## amorphous Al<sub>2</sub>O<sub>3</sub> on an amorphous In<sub>3</sub>GaZn<sub>2</sub>O<sub>8</sub> substrate, Zn atom (bonded to 4 O at 1.91 to 2.00 Å; 2.4 Å from the defect's centre; 6.6 Å into the amorphous In3GaZn2O8 from the interface) at interstitial H (charge +1; 6.8 Å into the amorphous In3GaZn2O8 from the interface) in a stack
PBEsol ΔSCF on HSE06 geometries results
remark: atoms' shifts narrowly missed their lab check; one small model of the interface
XPS binding-energy shift of Zn 2p from the same atom's defect-free value: 0.71 eV
initial-state component of the Zn 2p CLS vs. the same atom in the defect-free cell: 0.67 eV
contribution of final-state screening to the zinc 2p XPS shift compared with the same atom without the defect: 0.04 eV

## β-Si<sub>3</sub>N<sub>4</sub>(0001) with 6.0 NH<sub>2</sub>/nm² and 6.0 NH/nm², band of the symmetric N-H stretch of weakly hydrogen-bonded NH2 bonded to Si (5 modes per cell) at the reacting site before the step Ru(dmbd)(CO)3 → Ru(dmbd)(CO)2* + CO (dmbd = 2,3-dimethylbutadiene), lateral cell size 1.5 nm²
rev-vdW-DF2 results
remark: such values missed their lab check in r2SCAN+rVV10
intensity-weighted average harmonic wavenumber: 3392 cm^-1

## Cd(OH)(H<sub>2</sub>O)<sub>2</sub>–TeH in aqueous solution, pre-attack state, target bond denoted by the dash
ωB97M-V/SMD//B3LYP-D4 results
remark: a structure keeps a stray imaginary mode
Wiberg bond order between the central Cd and the leaving Te: 0.50
IAO atomic charge at the Cd centre: 1.39 e
IAO partial charge of the leaving tellurium atom: -0.61 e
orbital energy of the HOMO: -8.084 eV
lowest unoccupied MO energy (orbital may be spatially diffuse): 0.487 eV

## amorphous In-Ga oxide (In:Ga = 2:1), O atom (bonded to 2 In and 2 Ga; 2.91 Å from the defect) at an O vacancy holding two H (charge +2; as one H on metal and a hydroxyl; the missing O was bonded to 4 In; nearest metals In at 2.1 Å, In at 2.2 Å, In at 2.5 Å, In at 2.6 Å and Ga at 3.6 Å)
r2SCAN results
remark: such values missed their lab check; a learned potential made the glass
NQCC C_Q for ¹⁷O: 3.18 MHz
asymmetry parameter of the nuclear quadrupole interaction: 0.58

## FeSi-type RuSi [P213], interstitial Ar
r2SCAN results
remark: this charge state isn't settled
Bader charge of the Ar atom in charge state 0: -0.28 e

## unsupported 8-cation-layer (101) slab cleaved from ferroelectric o-ZrO<sub>2</sub> (Pca21), bare surfaces, in-plane lattice vectors optimized, as-cleaved areas, polar c-axis, faces assigned from the as-cleaved polarization
r2SCAN+rVV10 results
remark: not checked against measurements; the film left that phase as it relaxed, and what it became depends on the search
interlayer spacing between cation layers 1 and 2 (numbered from the positively polarized surface): 1.312 Å
interlayer spacing between cation layers 2 and 3 (numbered from the positively polarized surface): 2.218 Å
interlayer spacing between cation layers 3 and 4 (numbered from the positively polarized surface): 1.504 Å
interlayer spacing between cation layers 4 and 5 (numbered from the positively polarized surface): 2.122 Å
interlayer spacing between cation layers 5 and 6 (numbered from the positively polarized surface): 1.504 Å

## amorphous In-Zn oxide (In:Zn = 2:1), Zn atom (neighbours O at 1.94, 2.02, 2.06 and 2.10 Å; nearest metal Zn at 2.93 Å; 4.0 Å from the defect) at an O vacancy holding one H (charge 0; as H on metal; the missing O was bonded to 2 In and 2 Zn; nearest metals Zn at 1.8 Å, Zn at 2.1 Å, In at 2.5 Å, In at 2.8 Å and In at 3.1 Å)
LAK on r2SCAN geometries results
remark: a learned potential made the glass; it may ionize in a larger cell; this form is never the stable one in HSE06
atomic s spin population ρ<sub>s</sub> in the PAW sphere: 0.005 electrons
atomic p spin population (PAW sphere): 0.013 electrons
on-site d spin population (PAW sphere): 0.012 electrons

## one Zr atom on a free-standing octahedral (1T) TiS<sub>2</sub> monolayer missing one S atom from its upper face
RPBE on r2SCAN+rVV10 geometries results
remark: not checked against measurements; the atom pulls one of the sheet's from its place; a trap on the path costs more to leave; from below, a trap on the path costs more to leave; assumes that the spin changes freely
top-to-bottom penetration barrier (E<sub>b</sub>) from the as-landed adsorbed state: 0.80 eV
E<sub>a</sub> for penetration of the sheet from below, from the landing site: 0.82 eV

## polar orthorhombic ZrO<sub>2</sub> (space group 29) with cation-site Nd at 6.25% and compensating O vacancies on 1.56% of the O sublattice, epitaxially strained to the (111) plane of the polar phase at -2% biaxial strain, in its own lowest-energy orientation, single Zr<sub>30</sub>Nd<sub>2</sub>O<sub>63</sub> SQS
r2SCAN+rVV10 results
remark: not checked against measurements
pseudocubic short-axis length: 5.072 Å
intermediate-length cell edge in the pseudocubic setting: 5.103 Å
longest pseudocubic lattice parameter: 5.246 Å

## single-layer α-In<sub>2</sub>Se<sub>3</sub>-structured Al<sub>2</sub>SSe<sub>2</sub> with atomic planes Se/Al/S/Al/Se from the bottom up, relaxed from polar initial positions, fourfold metal on the lower side, sixfold on the upper
r2SCAN+rVV10 results
remark: not checked against measurements
computed electronic band gap: 2.0 eV

## gaseous SiCl3(OSiH3), name: trichloro(siloxy)silane
binary-encounter-Bethe (BEB) theory on G0W0 levels//ωB97X-D3(BJ) results
remark: not checked against measurements
incident electron energy at maximum ionization cross section: 72 eV

## H-terminated Si(111) (one H per surface Si atom), ordered monolayer of the alkene C13H24 (Si-H* + R-CH=CH2 → Si-CH2CH2R*, R = undec-10-enyl), 3.91 molecules per square nanometre, with 2 in the computational cell
r2SCAN+rVV10 on rev-vdW-DF2 geometries results
remark: this kind of calculation missed its lab check; such changes were mostly too negative
Φ<sub>coated</sub> − Φ<sub>uncoated</sub> (step in E<sub>vac</sub> at zero band bending): -0.48 eV

## non-crystalline In-Zn oxide of metal composition In:Zn = 1:2, O atom (bonded to 2 In and 2 Zn; 3.89 Å from the defect) at interstitial H (charge -1; as a hydroxyl; nearest metals In at 2.5 Å, In at 2.6 Å, In at 2.8 Å, In at 2.9 Å and In at 3.3 Å)
r2SCAN results
remark: such values missed their lab check; a learned potential made the glass; metals trap two of the electrons, and in HSE06 such forms are almost never as stable as charge +1; includes a lasting rearrangement of the glass; the sign means little, as η is near 1
NQCC C_Q for ¹⁷O: 1.14 MHz
asymmetry parameter of the nuclear quadrupole interaction: 0.95

## monoclinic HfO2 [P21/c], Sc on Hf's site, charge +1, spin 1, about C1 symmetry, nucleus: O with 3 Hf at 2.04 to 2.14 Å, 2.71 Å from the atom with the most spin
r2SCAN on HSE06 geometries results
remark: a lower, rearranged state exists
¹⁷O C<sub>Q</sub>: 0.75 MHz
site spin magnetisation (Voronoi-cell integration): 0.053 electrons

## amorphous multicomponent oxide with In, Ga and Zn cations in a mole ratio of 3:1:2, O atom (bonded to 2 In and 2 Zn; 3.10 Å from the defect) at two interstitial H from a split H2 (charge 0; as one H on metal and a hydroxyl; the metals nearest to either H are Zn at 1.6 Å, Zn at 1.9 Å, Ga at 2.3 Å, Zn at 2.5 Å and In at 2.7 Å)
r2SCAN results
remark: such values missed their lab check; a learned potential made the glass; includes a lasting rearrangement of the glass
NQCC C_Q for ¹⁷O: -1.99 MHz
asymmetry parameter of the nuclear quadrupole interaction: 0.75

## chlorine-doped rutile GeO<sub>2</sub> (P42/mnm), 2.08% O-site substitution, 1.5×10²¹ cm⁻³, periodic dopants in the neutral charge state, lattice vectors of the r2SCAN-relaxed undoped host, spin-orbit effects omitted
LAK on r2SCAN geometries results
remark: not checked against measurements
height of the Fermi level above the conduction band bottom in the undoped crystal with the same free-electron density and a uniform neutralising background: 1.265 eV

## wurtzite AlN [P6<sub>3</sub>mc], Ru<sub>Al</sub>, charge +2, spin 1/2, about Cs symmetry, nucleus: N with 3 Al at 1.95 to 1.96 Å and 1 Ru at 1.96 Å, 1.96 Å from the atom with the most spin
HSE06 results
a<sub>iso</sub>(¹⁴N): 0.07 MHz
dipolar hyperfine coupling T of ¹⁴N (A∥ = A<sub>iso</sub> + 2T): 4.02 MHz
¹⁴N nuclear quadrupole coupling constant: 2.63 MHz
nuclear quadrupole coupling asymmetry η: 0.52
site spin magnetisation (Voronoi-cell integration): 0.052 electrons
s contribution to the site's PAW-sphere spin magnetisation: 0.001 electrons

## non-crystalline In-Ga oxide of metal composition In:Ga = 3:1, O atom (of those within 4 Å) whose 1s level changes most at an O vacancy (charge 0)
LAK with a full core hole on r2SCAN geometries results
remark: such values missed their lab check; a learned potential made the glass; some sites may ionize in a larger cell; some sites aren't minima in HSE06; some sites include a lasting rearrangement of the glass
centroid energy E<sub>c</sub> of the O K-edge X-ray absorption spectrum (integration window 528–548 eV, 1 eV broadening, measured ZnO peak as energy calibrant, largest value for 28 sites): 539.16 eV
1σ spread of the O K-edge absorption centroid over 28 sites: 0.36 eV
center of gravity of the O K-edge absorption between 528 and 548 eV, averaged over the 10 sites with 2 In and 1 Ga nearest neighbors (1 eV broadening, calibrated against the experimental ZnO peak): 538.34 eV
center of gravity of the O K-edge absorption between 528 and 548 eV, averaged over the 3 sites with 2 In and 2 Ga nearest neighbors (1 eV broadening, calibrated against the experimental ZnO peak): 538.54 eV
center of gravity of the O K-edge absorption between 528 and 548 eV, averaged over the 3 sites with 3 In and 1 Ga nearest neighbors (1 eV broadening, calibrated against the experimental ZnO peak): 538.15 eV

## reaction Mo((CH3)3CN)2(N(CH3)2)2* → Mo((CH3)3CN)(N(CH3)2)2* + (CH3)3CN* on Si-terminated tetragonal MoSi2(112) precovered with 4.8 H per nm², simulation cell of 1.65 nm² in the surface plane
harmonic transition-state theory on rev-vdW-DF2 results
remark: this method missed its lab check on clean surfaces' barriers; may be too fast, as any rise to the separated fragments isn't counted
log10 of the rate constant of the forward reaction in s⁻¹ at 200 °C: -4.5
log10 of the rate constant of the forward reaction in s⁻¹ at 300 °C: -1.5
log10 of the rate constant of the forward reaction in s⁻¹ at 400 °C: 0.6
log10 of the reactive uptake coefficient at 300 °C, excluding site blocking by the layer: -1.3

## α-quartz GeO<sub>2</sub> [P3<sub>1</sub>21], Y<sub>Ge</sub>, charge +1, spin 1, about C1 symmetry, nucleus: O with 1 Ge at 1.78 Å, with the most spin
PBEsol on HSE06 geometries results
remark: a lower, rearranged state exists; the ground state is unsure
¹⁷O A<sub>iso</sub>: -11.1 MHz
anisotropic part b of the ¹⁷O hyperfine interaction (A∥ = a<sub>iso</sub> + 2b): -50.2 MHz
¹⁷O C<sub>Q</sub>: -9.69 MHz
site spin magnetisation (Voronoi-cell integration): 0.942 electrons

## non-crystalline Ga-Zn oxide of metal composition Ga:Zn = 2:1, O atom (bonded to 3 Ga; 3.27 Å from the defect) at interstitial H (charge +1; as a hydroxyl; nearest metals Ga at 2.4 Å, Zn at 2.5 Å, Zn at 2.6 Å, Ga at 2.7 Å and Ga at 3.0 Å)
r2SCAN results
remark: not checked against measurements; a learned potential made the glass; includes a lasting rearrangement of the glass; without the cell's charged background, about 0.2 eV higher per unit of positive charge; with the core hole its sign may differ
initial-state ΔBE(O 1s) vs. the O mean in the defect-free film: 0.59 eV
O 1s binding energy shift without final-state effects, relative to the same atom in the absence of the defect: 0.34 eV

## amorphous multicomponent oxide with In, Ga and Zn cations in a mole ratio of 2:3:1, O atom (neighbours Ga at 1.83 Å (which has 3 O), Ga at 1.85 Å (4 O), Ga at 1.87 Å (5 O); 2.45 Å from the defect) at interstitial H (charge -1; as H on metal; nearest metals Ga at 1.6 Å, Ga at 2.3 Å, Ga at 2.5 Å, Ga at 2.7 Å and Ga at 3.0 Å)
r2SCAN results
remark: such values missed their lab check; a learned potential made the glass; usually not the lowest form at this charge
NQCC C_Q for ¹⁷O: 4.57 MHz
asymmetry parameter of the nuclear quadrupole interaction: 0.52

## bare tetragonal SrTiO3(001), SrO-ended, ordered monolayer of the alcohol C8H18O (R-OH → RO* + H*, R = octyl, H* on a surface anion)
optB88-vdW on rev-vdW-DF2 geometries results
remark: this kind of calculation missed its lab check
packing density with the lower energy per molecule (3.3 vs. 4.95): 3.30 molecules/nm²

## non-crystalline In-Ga oxide of metal composition In:Ga = 1:5, O atom (bonded to 3 Ga; 2.51 Å from the defect) at an O vacancy holding two H (charge 0; as two H on metals; the missing O was bonded to 1 In and 2 Ga; nearest metals Ga at 1.6 Å, Ga at 2.1 Å, In at 2.4 Å, Ga at 3.2 Å and Ga at 3.6 Å)
r2SCAN results
remark: such values missed their lab check; a learned potential made the glass
NQCC C_Q for ¹⁷O: 4.05 MHz
asymmetry parameter of the nuclear quadrupole interaction: 0.52

## gas-phase dissociation Sc(OH)(OiPr)2 → Sc(OH)(OiPr) + OiPr
B2GP-PLYP-D3(BJ)//ωB97X-D3(BJ) results
remark: not checked against measurements
BDE at 0 K: 5.06 eV

## Ga<sub>2</sub>O<sub>3</sub> in the amorphous phase, O atom (bonded to 3 Ga; 3.33 Å from the defect) (the lower in coupling of 2 such) at an O vacancy (charge +2; the missing O was bonded to 3 Ga; nearest metals Ga at 1.7 Å, Ga at 2.0 Å, Ga at 2.8 Å, Ga at 3.3 Å and Ga at 3.3 Å)
r2SCAN results
remark: such values missed their lab check; a learned potential made the glass; includes a lasting rearrangement of the glass
NQCC C_Q for ¹⁷O: 6.58 MHz
asymmetry parameter of the nuclear quadrupole interaction: 0.10

## W-substitutional Lu in freestanding ML 2H-WSe<sub>2</sub>
r2SCAN+rVV10 results
remark: a lower bound, as the guest's own compounds aren't counted; not checked against measurements
neutral-state formation energy at W-rich chemical potentials, with hexagonal close-packed lutetium as the Lu source: -0.42 eV
neutral-state formation energy at Se-rich chemical potentials, with hexagonal close-packed lutetium as the Lu source: -2.04 eV

## threefold-coordinated As atom (two Ga neighbors, one Al neighbor, one dangling bond) near the Al<sub>2</sub>O<sub>3</sub>/As-terminated GaAs(001) interface, 1.0 Å into the GaAs from interface 2, the lower As-terminated (001) face of GaAs against Al2O3, total charge +1, reaction: among the atoms of As-H, a step that breaks As-H and forms As-H and As-As
r2SCAN results
remark: one path at one site in one model; not checked against measurements
ΔE<sub>rxn</sub>: -0.35 eV

## CaAu2 [Imma], (001) top surface, current along [100], single crystal with fully diffuse surfaces
r2SCAN + a Boltzmann size-effect model results
remark: not checked against measurements; its bulk resistivity comes from a calculation that missed its lab check
thin-film resistivity at 295 K and 5 nm thickness: 21.3 μΩ·cm
thin-film resistivity at 295 K and 10 nm thickness: 15.8 μΩ·cm
thin-film resistivity at 295 K and 20 nm thickness: 12.8 μΩ·cm

## amorphous multicomponent oxide with In, Ga and Zn cations in a mole ratio of 3:2:1, O atom (neighbours Zn at 2.08 Å (which has 4 O), In at 2.15 Å (6 O), In at 2.18 Å (6 O), In at 2.23 Å (6 O); 2.7 Å from the defect) at an O vacancy (charge +2; the missing O was bonded to 1 Ga and 3 Zn; nearest metals Zn at 2.4 Å, Zn at 2.5 Å, Zn at 2.6 Å, Ga at 2.7 Å and In at 3.1 Å), smeared by 1 eV, energy axis anchored to the peak position measured for ZnO
r2SCAN with half a core hole results
remark: not checked against measurements; a learned potential made the glass
cross section at the 1st of 2 maxima in the O K-edge NEXAFS spectrum: 1.28 Mb
oxygen K-edge photoabsorption cross section at peak 2 of 2: 0.83 Mb

## germanium-doped c-BN (F-43m) (Ge on 3.12% of N sites, 2.7×10²¹ Ge atoms per cm³), periodic doping, neutral charge state, lattice vectors held at pristine r2SCAN values, 3m symmetry at the dopant, SOC off
HSE06 on r2SCAN geometries results
remark: not checked against measurements; another form is close in energy, and other methods may prefer it; other states lie between the host-like edges
computed change in the gap between the host-like VBM and CBM on doping: 0.433 eV
computed doped-supercell band gap (filled to empty bands, sampled k-points): 1.198 eV

## (101) surface of α-cristobalite SiO<sub>2</sub> with 4.9 Q³ silanols/nm², band of the O-H stretch of weakly hydrogen-bonded OH bonded to Si (the higher in wavenumber of 2 such; 2 modes per cell) at the reacting site before the step Zr-O-H* + HfCl4 → Zr-O-HfCl3* + HCl (earlier: ZrCl4 binds at O-H and loses Cl as HCl, then H2O replaces the grafted group's Cl with OH, releasing HCl (three times)), lateral cell size 1.6 nm²
r2SCAN+rVV10 results
remark: such values missed their lab check in r2SCAN+rVV10
harmonic wave number of the lowest-energy mode in the band: 3748 cm^-1
highest harmonic frequency in the band: 3775 cm^-1
harmonic vibrational frequency for an electric field normal to the surface: 3751 cm^-1
harmonic wavenumber for an electric field parallel to the surface: 3762 cm^-1